First-principles data

Task: estimate the rev-vdW-DF2 result for I loss from adsorbed ScI$_{3}$ to give ScI$_{2}$* and I* on the Al/Sc termination of Al$_{3}$Sc(111) in the presence of preadsorbed Sc (10.3 atoms nm⁻²) (1.16 nm² surface supercell) (remark: this method missed its lab check on clean surfaces' barriers; the saddle has no imaginary mode on a rigid slab).
Answer: saddle-point energy with respect to the gaseous reactant -4.20 eV and change in apparent activation energy relative to the clean surface, both measured from the gas phase -1.30 eV

Q: What does RPBE//rev-vdW-DF2 give for the reaction Mo(acac)3* → Mo(acac)2* + acac* on Mo(110) precovered with 1.1 acac per nm² (1.75 nm² cell, acac: acetylacetonate) (remark: the barrier may be far too high, as the path may not begin at the reactant's lowest pose; the layer rearranges into a higher form than its reference, and a lower one may exist; close to its periodic image, so may depend on the cell's size; the search may have missed a lower arrangement of the layer; no saddle, and the path may rise further)?
A: The apparent barrier along the proposed path, referenced to the gas-phase reactant is 0.00 eV.

Q: What does HSE give for substitutional nitrogen on the oxygen site (N$_\text{O}$) in zircon-type hafnium silicate (overall spin moment 1 μB when the defect charge is +4, 2 μB when it is +3) (remark: it has rearranged away from the named sites; the same atoms are lower as another defect; one charge is never the lowest (negative U); the spin is unsure; from an extrapolated curve; such values missed their lab check)?
A: The relaxation energy in charge state +4, from the equilibrium geometry of charge state +3 is 4.09 eV.

Task: estimate the r²SCAN ΔSCF result for a Zn atom (with a share of the trapped electrons; neighbours O at 1.95, 1.96 and 2.07 Å; nearest metal Zn at 2.45 Å; 1.98 Å from the defect) at an O vacancy holding one H (charge -1; as H on metal; the missing O was bonded to 1 Ga and 3 Zn; nearest metals Zn at 1.7 Å, Ga at 1.9 Å, Zn at 1.9 Å, Zn at 2.0 Å and Zn at 3.5 Å) in amorphous Ga-Zn-O with Ga:Zn = 1:2 (remark: not checked against measurements; a learned potential made the glass; it may ionize in a larger cell; metals trap two of the electrons, and in HSE06 such forms are almost never as stable as charge +1; without the cell's charged background, about 0.2 eV higher per unit of positive charge).
Answer: zinc 2p core-level binding energy minus its mean value in the film without defects -0.46 eV

Task: estimate the r²SCAN ΔSCF result for an In atom (with a share of the trapped electrons; neighbours O at 2.15, 2.31, 2.32, 2.51, 2.55 and 2.65 Å; nearest metal In at 2.95 Å; 2.65 Å from the defect) at interstitial H (charge -1; as a hydroxyl; nearest metals Ga at 2.4 Å, Ga at 2.5 Å, Zn at 2.5 Å, In at 2.7 Å and In at 2.7 Å) in In-Ga-Zn oxide (amorphous, 3:2:1 metal atomic ratio) (remark: not checked against measurements; a learned potential made the glass; it may ionize in a larger cell; metals trap two of the electrons, and in HSE06 such forms are almost never as stable as charge +1; without the cell's charged background, about 0.2 eV higher per unit of positive charge).
Answer: indium 3d core-level binding energy minus its mean value in the film without defects -0.46 eV

Task: estimate the r²SCAN molecular dynamics result for the recoil ejection of AlCl from the surface of rearranged form of amorphous Al2O3 with OH, then modified (added HCl: 0.9 per nm²) (kick along the outward normal to the group fragment of 1 Al and 1 Cl as a whole, which has 4 Al-O bonds to the surface and whose Al lies 2.50 Å below the highest atom, 1.11 nm² cell at 0 K, one trajectory after a recoil of 20.39 eV) (remark: a learned potential made the glass).
Answer: force pulling the fragment of 1 Al and 1 Cl back (at 65.42 fs) 0.93 eV/Å, force pulling the fragment of 1 Al and 1 Cl back (at 80.42 fs) 0.76 eV/Å and force pulling the fragment of 1 Al and 1 Cl back (at 93.92 fs) 0.62 eV/Å

Q: What does RPBE + harmonic transition-state theory on rescaled r²SCAN geometries and vibrations give for interstitial hydrogen diffusion in Ta (tantalum) in P4$_{2}$/mnm (tunneling neglected, along the fastest diffusion direction, almost isotropic) (remark: the same calculation in r2SCAN missed its lab check on activation energies)?
A: The log10 diffusivity (m²/s, T = 100 °C) is -12.2, the log10 diffusivity (m²/s, T = 400 °C) is -9.4, the log10 diffusivity (m²/s, T = 800 °C) is -8.3, the diffusion activation energy Q (from the slope of the Arrhenius plot at 400 °C) is 0.44 eV and the log₁₀[D₀/(m² s⁻¹)] at 400 °C is -6.2.

Task: estimate the RPBE//rev-vdW-DF2 result for CH2CH2OH adsorbed on Ru(0001) precovered with 5.9 Cl per nm² (1.02 nm² cell) (remark: the same calculation in rev-vdW-DF2 missed its lab check on clean surfaces).
Answer: energy of formation from CH$_{4}$(g), H$_{2}$O(g) and H$_{2}$(g) 2.75 eV and coverage-induced change in adsorption energy from the clean surface (positive if weaker) 0.25 eV

Task: estimate the binary-encounter-Bethe (BEB) theory on G0W0 levels//ωB97X-D3(BJ) result for gaseous RhCp(PMe3) (name: (cyclopentadienyl)(trimethylphosphine)rhodium) (remark: not checked against measurements; a ground state's spin is unsure).
Answer: electron-impact ionisation rate coefficient for Maxwellian electrons at kT = 2 eV 3e-15 m³/s, electron-impact ionisation rate coefficient for Maxwellian electrons at kT = 3 eV 1.5e-14 m³/s, electron-impact ionisation rate coefficient for Maxwellian electrons at kT = 5 eV 6.9e-14 m³/s and electron-impact ionisation rate coefficient for Maxwellian electrons at kT = 10 eV 2.9e-13 m³/s

Q: What does RPBE on r²SCAN geometries give for vacancy-mediated palladium diffusion in TaSi$_{2}$ (tantalum disilicide) in P6$_{2}$22 (substitutional on the Ta site, paired with V_Ta) (remark: not checked against measurements)?
A: The vacancy–solute binding energy, positive for attraction is 0.13 eV.

Q: What does PBEsol on HSE06 geometries give for an O vacancy with added H (charge +1; 1.7 Å into the amorphous HfO2 from the interface; nearest its centre are H at 0.0 Å, O at 1.0 Å and O at 2.2 Å) in a stack of HfO$_{2}$-covered Si(001) (remark: atoms' shifts narrowly missed their lab check; one small model of the interface; atoms move off their sites; the passivant doesn't stay bonded at the defect)?
A: The defect-induced initial-state O 1s core-level shift for one atom 3.5 Å from the defect center is 0.29 eV, the defect-induced initial-state Si 2p core-level shift for one atom 3.5 Å from the defect center is 0.24 eV and the defect-induced initial-state Si 2p core-level shift for one atom 3.7 Å from the defect center is 0.11 eV.

Q: What does r²SCAN+rVV10 on rescaled rev-vdW-DF2 geometries give for one Ir atom filling a single Al vacancy in the top atomic layer of the Al-terminated (100) facet of RuAl (remark: the same calculation in rev-vdW-DF2 missed its lab check on pure metals)?
A: The substitution energy E$_{sub}$ (Ir on the Al site, elemental solid reference states) is 2.61 eV and the seg. energy (ref. like site at depth 5.8 Å, negative favors this site) is 0.28 eV.

Task: estimate the HISS result for an oxygen monovacancy next to substitutional titanium on the gallium site (V$_\text{O}$–Ti$_\text{Ga}$) in monoclinic gallium oxide (CN(Ga site) = 6 O at 2.00 Å on average, CN(O site) = 4 Ga at 2.01 Å on average, total moment 1 μ_B in the +2 charge state and 0 μ_B in the +1 charge state, using the metastable structure of the +1 charge state) (remark: one charge is never the lowest (negative U); it has rearranged away from the named sites; the pair isn't bound at some charges; the carrier changes its orbital on the way; one vibration describes it poorly; from an extrapolated curve; such barriers missed their lab check, and real ones can be far lower).
Answer: Marcus barrier height for electron trapping at the defect with charge +2 0.12 eV

Task: estimate the r²SCAN result for an O atom (bonded to 2 In and 1 Ga; 2.86 Å from the defect) at an O vacancy holding two H (charge 0; as two H on metals; the missing O was bonded to 3 In and 1 Zn; nearest metals In at 2.0 Å, In at 2.1 Å, Zn at 2.5 Å, In at 2.6 Å and Zn at 3.2 Å) in In-Ga-Zn oxide (amorphous, 2:1:3 metal atomic ratio) (remark: not checked against measurements; a learned potential made the glass; with the core hole its sign may differ).
Answer: initial-state O 1s binding energy relative to the average for oxygen in the defect-free film 0.18 eV and ΔE$_{B}$(O 1s, initial state) with respect to the same site in the defect-free cell -0.11 eV

Task: estimate the r²SCAN result for a Ga atom (bonded to 4 O; 3.71 Å from the defect) at an O vacancy with one H 2.1 Å away (charge -1; as H on metal; the missing O was bonded to 1 Ga and 3 Zn; the metals nearest to the vacant site are Ga at 1.5 Å, Zn at 1.7 Å, Zn at 1.8 Å, Zn at 2.0 Å and Zn at 3.3 Å) in In-Ga-Zn oxide (amorphous, 1:1:2 metal atomic ratio) (remark: such values missed their lab check; a learned potential made the glass; it may ionize in a larger cell; metals trap two of the electrons, and in HSE06 such forms are almost never as stable as charge +1).
Answer: ⁷¹Ga quadrupolar coupling constant C_Q 23.6 MHz and η (EFG) 0.41

Q: What does TASK on r²SCAN geometries give for Y-doped InAs (F-43m, 2.8×10²⁰ cm⁻³, 1.56% of In sites substituted) (periodically arranged neutral impurities, cell dimensions from r2SCAN+rVV10 for the undoped crystal, no spin-orbit interaction) (remark: not checked against measurements)?
A: The conduction electron group velocity as a fraction of the undoped band's at the filling level for one electron per dopant atom, corrected for folding by the dopant superlattice is 0.99, the unfolded conduction-band spectral weight at the Fermi level expected for one electron per dopant is 96 %, the proportion of conduction-band wavefunction weight on Y sites at E$_{F}$ assuming one electron per dopant is 0.5 % and the projected weight of the undoped conduction band on the atom to be replaced, at the level one electron per dopant would reach is 0.9 %.

Task: estimate the PBE0-D3(BJ)/SMD//B3LYP-D4 result for the reaction of the H$_{2}$PO$_{4}$⁻ anion with MoO$_{2}$(OH)–OMoO$_{2}$OH (model compound for MoO$_{3}$) that cleaves the Mo–O linkage in water (plus 3 explicit H2O, etchant conc. 1 M, route beginning with attachment of the incoming group to the metal) (remark: this method missed its lab check; includes the metal's uptake of water; the metal may hold too few waters; forms with a further bridge, which can be much lower, were left out).
Answer: free energy of intermediate 1 (bond not yet cleaved, new ligand other than water bound to the metal) at 25 °C with respect to the separated reactants -50.4 kJ/mol, relative Gibbs energy of TS2 (hydrogen transfer, 25 °C, separated reactants as zero) -9.3 kJ/mol, G$_{rel}$ of intermediate 2 after coordination of a new non-water ligand to the metal and before bond cleavage (25 °C, reference: separated reactants) -28.7 kJ/mol and TS3 free energy vs. free reactants (Mo-O bond rupture, 25 °C) -9.0 kJ/mol

Q: What does rev-vdW-DF2 give for Al(N(CH$_{3}$)$_{2}$)2(EtCp)(a) → Al(N(CH$_{3}$)$_{2}$)(EtCp)(a) + N(CH$_{3}$)$_{2}$(a) on aluminum-terminated Ni$_{2}$Al$_{3}$(10$\bar{1}$1) (remark: this method puts whole depositions too far uphill; an adsorbate's ring lies on the surface, and has nearly left its metal)?
A: The surface reaction energy ΔE, each adsorbate in its own cell is -0.22 eV.

Q: What does r²SCAN+rVV10 give for one Pb atom on free-standing nanoporous graphene with a F-terminated one-ring pore (6 C atoms removed, 6 rim atoms each bonded to one F) (at the top of the penetration barrier)?
A: The E$_{def}$ of the sheet is 7.44 eV.

Task: estimate the HSE06 on r²SCAN geometries result for In$_{2}$O$_{3}$ (indium oxide) in Ia$\bar{3}$ (bixbyite, sheared along [1$\bar{1}$1] on (011) planes, other stresses held at zero) (remark: the same calculation in r2SCAN missed its lab check; earlier instabilities weren't tested).
Answer: theoretical strength in shear τ$_{th}$ (estimated at the strain of the r²SCAN stress peak) 12.5 GPa

Q: What does HSE give for a gallium monovacancy next to substitutional tin on the gallium site (V$_\text{Ga}$–Sn$_\text{Ga}$) in GaAs (gallium arsenide) (charge 0, spin 1, about Cs symmetry, nucleus: Sn with 4 As at 2.58 to 2.61 Å, part of the defect, 5.93 Å from the atom with the most spin) (remark: probably depends on the cell's size)?
A: The net unpaired spin inside the atomic Voronoi polyhedron is 0.008 electrons, the s-orbital spin population in the atom's PAW sphere is 0.001 electrons and the p-orbital spin population in the atom's PAW sphere is 0.006 electrons.

Q: What does LAK on r²SCAN geometries give for SiGe (F-43m) with Mn on 3.12% of the Ge sites (7.3×10²⁰ cm⁻³) (ordered alloy, periodic array of neutral dopants, at the undoped r2SCAN lattice, no spin-orbit coupling) (remark: not checked against measurements; its carriers are neither clearly free nor bound; the valence band edge is ill-defined)?
A: The calculated average energy above E$_{V}$ of the second-lowest majority-spin defect band in the gap is 0.39 eV, the calculated lower edge of the second-lowest majority-spin in-gap impurity band relative to the valence band maximum is 0.18 eV, the calculated upper band edge of the second-lowest majority-spin defect band in the gap, relative to the valence band top is 0.65 eV, the occupation of the second majority-spin in-gap impurity band counted up from the lowest is 5 %, the Mn weight of the second-lowest majority-spin in-gap impurity band is 26 % and the weight of the second-lowest majority-spin in-gap impurity band on the atoms neighboring Mn is 23 %.

Q: What does binary-encounter-Bethe (BEB) theory on G0W0 levels//ωB97X-D3(BJ) give for gaseous SiCl(NH2) (name: amidochlorosilicon) (remark: not checked against measurements)?
A: The total ionisation cross section σ$_{ion}$ for 70 eV electrons is 9.72 Å², the total ionisation cross section σ$_{ion}$ for 100 eV electrons is 9.20 Å², the total ionisation cross section σ$_{ion}$ for 200 eV electrons is 7.02 Å², the total ionisation cross section σ$_{ion}$ for 500 eV electrons is 3.99 Å² and the total ionisation cross section σ$_{ion}$ for 1000 eV electrons is 2.39 Å².

Task: estimate the r²SCAN result for an O atom (bonded to 1 In, 1 Ga and 2 Zn; to 1 In, 1 Ga and 1 Zn without the defect; 3.82 Å from the defect) at interstitial H (charge -1; as a hydroxyl; nearest metals Ga at 2.4 Å, In at 2.7 Å, Ga at 3.0 Å, Ga at 3.3 Å and Ga at 3.4 Å) in In-Ga-Zn oxide (amorphous, 1:4:1 metal atomic ratio) (remark: not checked against measurements; a learned potential made the glass; metals trap two of the electrons, and in HSE06 such forms are almost never as stable as charge +1; includes a lasting rearrangement of the glass; without the cell's charged background, about 0.2 eV higher per unit of positive charge; with the core hole its sign may differ).
Answer: initial-state O 1s binding energy relative to the average for oxygen in the defect-free film 0.51 eV and ΔE$_{B}$(O 1s, initial state) with respect to the same site in the defect-free cell 1.03 eV